Calculated properties

compound; symmetry; case; functional; remark; result
amorphous InGaZnO4 of low density (4.75 g/cm³); -; "H atom (neighbours Zn at 1.74 Å (which has 3 O); nearest O at 2.33 and 2.54 Å) with the most spin in its sphere at interstitial H (charge 0; as H on metal; nearest metals Zn at 1.7 Å, In at 2.6 Å, In at 2.8 Å, In at 3.0 Å and Ga at 3.2 Å)"; LAK on r2SCAN geometries; "a learned potential made the glass; the structure isn't a minimum in HSE06; this form is never the stable one in HSE06"; site-projected s spin magnetisation (PAW sphere) 0.261 electrons
SiF₃CH₃_ads → SiF₂CH₃_ads + F_ads step on the Ru/Si-terminated surface of CsCl-type RuSi(110); -; -; RPBE//rev-vdW-DF2; not checked against measurements; reaction energy for separately adsorbed reactants and products 0.24 eV
wurtzite AlN; P6₃mc, hexagonal; chlorine dopant on a nitrogen site, charge -1, spin 1/2, about Cs symmetry, nucleus: Al with 4 N at 1.87 to 1.90 Å, 5.22 Å from the atom with the most spin, mean of 2 alike; HSE06; the sign means little, as η is near 1; "²⁷Al nuclear quadrupole coupling constant (NQCC) -2.46 MHz; EFG asymmetry (V_xx − V_yy)/V_zz 0.93"
bare W(110); -; "MoCl5 adsorbed on a full inhibitor layer of butyltrihydroxysilane (bound by Si(nBu)(OH)3 → SiC4H11O3* + ½ H2; 5.4 per nm²), less one molecule per cell,, 1.48 nm² cell"; r2SCAN+rVV10; "the adsorbed precursor is ionized, so this holds only at about one per cell; the reference layer relaxed to a lower form"; "minimum interatomic distance between Cl of the adsorbed molecule and H of the inhibitor layer 2.11 angstrom; height of the precursor's Mo relative to the undisturbed layer's topmost non-H atom -0.2 angstrom; net Bader charge of the adsorbed molecule -1.02 e"
baddeleyite-type HfO₂; -; arsenic dopant on an oxygen site, charge 0, spin 1/2, on the O site with 3 Hf at a mean 2.08 Å, about C1 symmetry, nucleus: O with 4 Hf at 2.16 to 2.24 Å, 2.79 Å from the atom with the most spin; r2SCAN on HSE06 geometries; "this charge is never the stable one; in a test radical the isotropic part was over 25% off the all-electron value"; "¹⁷O isotropic hyperfine coupling constant -46.2 MHz; anisotropic part b of the ¹⁷O hyperfine interaction (A∥ = a_iso + 2b) -10.5 MHz"
Sn-doped antipolar orthorhombic Pbca HfO₂ with 25% of the cation sites occupied by Sn; -; 0 GPa, Hf₂₄Sn₈O₆₄ quasirandom supercell, single configuration; r2SCAN+rVV10; -; "average Bader charge of Sn 2.60 e; average Bader charge of Hf 2.73 e; average Bader charge of O -1.35 e"
lone Ni ad-atom directly on NiAl(110), with no layer in between; -; -; rev-vdW-DF2; "the same calculation in r2SCAN+rVV10 missed its lab check on metal adatoms; the program warned about an electronic state"; adatom adsorption energy, E_ads = E(slab+atom) − E(slab) − E(atom) -3.883 eV
ZrCl₄ adsorbed on monolayer MoS₂ (freestanding); -; molecular adsorption, coverage 0.72 nm⁻²; RPA@PBEsol//r2SCAN+rVV10; not checked against measurements; adsorption energy, defined as E(adsorbate/surface) − E(surface) − E(free adsorbate) -0.41 eV
*SiHI → *SiI + *H over Mo(321); -; -; harmonic transition-state theory on rev-vdW-DF2; this method missed its lab check on barriers; "lg(k_fwd/s⁻¹) at 200 °C 13.0; lg(k_fwd/s⁻¹) at 300 °C 13.1; lg(k_fwd/s⁻¹) at 400 °C 13.1; log10 of the reverse rate constant in s⁻¹ at 300 °C, per site at unit coverages 9.2"
Ru; P63/mmc; adsorbed atomic F on the (0001) surface, unreconstructed, with the A step (close-packed, with a square microfacet), on the vicinal (01-19) surface with terraces 10.5 Å wide on average, between A and B steps in turn, one F per 8.1 Å of step, with F at the step, bonded to 2 Ru of the step's edge; PBEsol; converged only to about 0.04 eV; ΔΦ relative to the clean surface 0.17 eV
low-cristobalite SiO₂(101) with 4.9 single silanol groups per square nanometre; -; "reaction O-SiPh(OMe)2* + H2O + H2O → O-SiPh(OH)(OMe)* + MeOH + H2O (co-reactant's ligand exchange; following O-H* + SiPh(OMe)3 → O-SiPh(OMe)2* + MeOH; the grafted Si is bonded to one O of the surface), 1.63 nm² slab cell"; transition-state theory on RPBE//r2SCAN+rVV10; "r2SCAN+rVV10 missed its lab check on barriers; a higher saddle may lie on the way; the products lie above the transition state"; "log10 k_ads→TS (k in s⁻¹) at 100 °C -7.6; log10 k_ads→TS (k in s⁻¹) at 200 °C -3.6; log10 k_ads→TS (k in s⁻¹) at 300 °C -1.0; log10 k_ads→TS (k in s⁻¹) at 400 °C 0.8"
wurtzite AlN doped with 41.7% Sc on the cation sites; -; (0001) film, 0% biaxial strain, Al₂₈Sc₂₀N₄₈ SQS cell, homogeneous polarization switching via the h-BN-like structure; PBEsol; -; spontaneous polarisation along c, taken as half the switched charge 98.3 μC/cm²
reactant complex of the gas-phase reaction Mo(cyclo[CH2CHCHCHCHCHCH])(CO)2 + B(OH)(OSiH3)2 → MoH(cyclo[CH2CHCHCHCHCHCH])(OB(OSiH3)2)(CO)2; -; "singlet; second reactant: a molecular model of boron's hydroxyl; surface modeled: silica"; r2SCAN-D4//ωB97X-D3(BJ); not checked against measurements; 298 K enthalpy referenced to the isolated reactants -114.0 kJ mol⁻¹
a shorted capacitor of polar (Pca21) ZrO2 (111) between W(111) electrodes; -; 6 cation planes thick, bcc W strained to fit the film, abrupt single-domain model, polarization counted from cubic fluorite, at the interface that the polarization points away from; r2SCAN+rVV10; "not checked against measurements; the electrode is strained by up to 7.2%"; "distance between the film's outermost cation plane and the first electrode plane 2.61 angstrom; intralayer buckling of the electrode's 1st layer 0.20 angstrom; QTAIM charge per unit area on the closer half of the electrode 2.42 e/nm²; mean Bader charge q_Bader of the film's outermost O -1.30 e; maximum height of the film's O atoms above its outermost cation plane 1.33 angstrom"
amorphous In-Ga-Zn oxide (In:Ga:Zn = 2:1:1); -; Zn atom (bonded to 4 O at 1.91 to 2.05 Å), defect-free, quenched sample 4; LAK on r2SCAN geometries; "such values missed their lab check; a learned potential made the glass"; electric quadrupole interaction constant C_Q(⁶⁷Zn) 31.9 MHz
transfer of one H atom from adsorbed cyclo[CH₂CH₂CHCHCH] to the Al-terminated (110) face of Al₃Ti to leave adsorbed CpH; -; -; harmonic transition-state theory on r2SCAN+rVV10//rev-vdW-DF2; the same calculation in rev-vdW-DF2 missed its lab check on barriers; "lg(k_fwd/s⁻¹) at 200 °C 3.8; lg(k_fwd/s⁻¹) at 300 °C 5.4; lg(k_fwd/s⁻¹) at 400 °C 6.6; log10 of the reverse rate constant in s⁻¹ at 300 °C, per site at unit coverages 8.1"
reaction Ti(N(CH3)2)(NH)* → Ti(N(CH3)2)N* + H* on N/Ti-terminated TiN(100); -; -; harmonic transition-state theory on r2SCAN+rVV10//rev-vdW-DF2; "the same calculation in rev-vdW-DF2 missed its lab check on barriers; the barrier may be too low, as DFT didn't follow the whole path"; "lg(k_fwd/s⁻¹) at 200 °C 3.0; lg(k_fwd/s⁻¹) at 300 °C 4.7; lg(k_fwd/s⁻¹) at 400 °C 5.9; log10 of the reverse rate constant in s⁻¹ at 300 °C, per site at unit coverages 11.1"
clean Pt(111) surface; -; "reaction Ru(chd)(CO)3 → C9H7O3Ru* + H* (by C-H scission; Ru(chd)(CO)3 = tricarbonyl(1,3-cyclohexadiene)ruthenium), 1.07 nm² slab cell, gas phase at 10 Pa"; transition-state theory on r2SCAN+rVV10; "this method missed its lab check on sticking probabilities; its electronic state is in doubt; the adsorbed molecule has a nearly broken bond; with estimated vibrations"; "Arrhenius activation energy referenced to the adsorbed state at 250 °C 0.60 eV; log10 of the attempt frequency for reaction from the adsorbed state in s⁻¹ at 250 °C 13.0; log10 of the forward rate constant from the adsorbed state (s⁻¹) at 250 °C 7.3"
clean RuAl(110) slab; -; "surface Ru atom (bonded to 6 Al and 4 Ru, and to O of the adsorbate; level with the adsorbate-free surface's top heavy atom) beside reacted SiMe3(OMe) (split into C3H9OSi (on Al and Ru) and CH3 (on Al and Ru)), surface coverage 1.00 nm⁻²"; r2SCAN ΔSCF on r2SCAN+rVV10 geometries; "its lab check passed, but had no case like this; its calibration, in a metal, may not carry over; other products may be lower"; Ru 3d5/2 core-level binding energy (CLBE, Fermi-level reference, aligned to one measured peak) 278.62 eV
gaseous Co(hmds)(tmeda)(C4H14NSi2) (C4H14NSi2 has SMILES C[SiH](C)[N-][SiH](C)C); -; from the crystal with space group P21, 2 formula units per primitive cell; r2SCAN on an unrelaxed geometry taken from a crystal; -; "energy of the S = 1/2 state relative to the S = 3/2 state 75 kJ/mol; energy of the S = 5/2 state relative to the S = 3/2 state 353 kJ/mol"
baddeleyite (O₂Zr); -; defect pair of a fluorine dopant on an oxygen site and a vacancy on the oxygen sublattice, lowest formation energy configuration for each q; HSE06; not checked against measurements; "relaxation volume (charge state +1, electron reservoir at the VBM) -0.1 Å3; charge-state +1 relaxation volume, Fermi level pinned to the conduction band edge -0.7 Å3; formation energy shift per percent of tensile biaxial (001) strain, q = +1, at E_F = E_V 22 meV/%; strain derivative of the defect formation energy under uniaxial tension along [100], charge state +1, Fermi level at the VBM 23 meV/%"
neon–copper neutral-atom pair in isolation; -; spin treatment: unrestricted, state: lowest found; scalar-relativistic r2SCAN; -; "net number of unpaired spins at a separation of 0.45 Å 1; net number of unpaired spins at a separation of 0.5 Å 1; net number of unpaired spins at a separation of 0.6 Å 1; net number of unpaired spins at a separation of 0.7 Å 1; net number of unpaired spins at a separation of 0.8 Å 1; net number of unpaired spins at a separation of 0.9 Å 1"
amorphous In-Ga-Zn-O (In:Ga:Zn = 1:3:6); -; "O atom (bonded to 1 Ga and 3 Zn; 2.79 Å from the defect) at an O vacancy holding two H (charge +2; as one H on metal and a hydroxyl; the missing O was bonded to 1 Ga and 3 Zn; nearest metals Ga at 1.7 Å, Zn at 2.0 Å, Zn at 2.1 Å, Zn at 2.4 Å and Ga at 3.3 Å)"; HSE06 on r2SCAN geometries; "such values missed their lab check; a learned potential made the glass; includes a lasting rearrangement of the glass"; ¹⁷O quadrupole coupling C_Q (eQV_zz/h) -2.34 MHz
CuAl2; I4/mcm; antisite disorder, long-range order parameter 0.89, where 1 is ordered and 0 random; r2SCAN on PBEsol geometries; -; "approx. Cu share of PDOS(E_F) 55 %; approx. Al share of PDOS(E_F) 45 %"
bond scission in Si₃H₈* giving SiH₃SiHSiH₃* + H* on Si-terminated tetragonal MoSi₂(112) after adsorption of an additional 16.9 Si atoms nm⁻²; -; simulation cell of 1.24 nm² in the surface plane; harmonic transition-state theory on r2SCAN+rVV10//rev-vdW-DF2; "the same calculation in rev-vdW-DF2 missed its lab check on clean surfaces' barriers; the layer has a lower arrangement that the search missed; the surface itself rearranges; counts from the reactant's rearranged layer"; log10 of the reaction probability per incident gas molecule at 300 °C -3.3
amorphous In-Ga-Zn-O (In:Ga:Zn = 1:1:2); -; In atom (bonded to 5 O at 2.03 to 2.50 Å), defect-free, melt-quenched sample 1; LAK on r2SCAN geometries; "such values missed their lab check, which had only other elements; a learned potential made the glass"; C_Q(¹¹⁵In) -205 MHz
grain-boundary Zn in fcc Cu (Σ13 symmetric tilt, plane (320), axis [001]); -; 1.45 solutes per nm² of boundary; PBEsol; the same calculation in r2SCAN missed its lab check; solute segregation energy from its most stable site in bulk Cu to the most favourable segregation site (negative for exothermic segregation) -0.19 eV
the gas-phase reaction Ir(C5Me5)(chd) + NH3 → Ir(NH2)(chd) + C5Me5H; -; chd: 1,3-cyclohexadiene; PBE0-D3(BJ); not checked against measurements; "ΔH_298K for the reaction 202.7 kJ mol⁻¹; entropy of reaction at 298 K and 1 bar 55 J/(mol K)"
chlorine-passivated (2×1) reconstruction of the silicon (001) surface, outside the reaction site; -; "reaction C2H4(g) → C2H4* (addition to dangling bonds; one C atom bonds to each site) at the two atoms of one dimer (bare Ge and bare Ge), 2.36 nm² slab cell"; transition-state theory on ωB97M-V//r2SCAN+rVV10; r2SCAN+rVV10 missed its lab check on barriers; "log10 k_ads→TS (k in s⁻¹) at 800 °C 10.1; log10 k_ads→TS (k in s⁻¹) at 1000 °C 10.4"
the gas-phase reaction MnCp(CO)2(thf) → MnCp(CO)2 + THF; -; thf: tetrahydrofuran; PBE0-D3(BJ); "this method missed its lab check; a ground state's spin is unsure"; "bond strength as the dissociation enthalpy at T = 298 K 61.9 kJ mol⁻¹; entropy of reaction at 298 K and 1 bar 196 J/(mol K)"
rutile TiO2 with 1 Zn for Ti and 1 O vacancy in 12 formula units; -; lowest arrangement found, stress-free, space group Pm, the ideal rutile cell's axes a ≤ b, single domain at 0 K and fixed strain; r2SCAN+rVV10 with PBEsol's Born charges and ε∞; "this method missed its lab check; a very soft mode makes the permittivity uncertain along one axis; the cell is polar, so this may be a frozen ferroelectric's response; undoped rutile TiO2 comes out much too soft"; "min. principal dielectric constant (static) 96.3; intermediate principal static dielectric constant 113; largest principal component of the total (electronic + ionic) static dielectric tensor 324"
dissociative (e,2e) reaction of gas-phase OAc leading to neutral CH₃CO and the O⁺ ion; -; parent molecule: the neutral radical of the acetato ligand; r2SCAN-D4//ωB97X-D3(BJ); not checked against measurements; thermodynamic energy threshold E_thr at 0 K 18.41 eV